Simulation summary

γ-indium monoselenide, Ag_i defect
functional: DD-RSH-CAM
closest silver–selenium distance, charge state +1: 2.81 Å